Calculated properties

YSc2N3 in P-3m1, ε_biax = +1% in the (0001) plane, all other strains zero by SevenNet-l3i5 (machine-learned potential) → strain energy per atom 3.323 meV per atom, average in-plane stress (tensile positive) 4.154 GPa
La2InAl2Sb in Imm2, -1% biaxial strain in the (001) plane by DFT (r2SCAN) → strain energy per atom 1.948 meV per atom, average in-plane stress (tensile positive) -1.153 GPa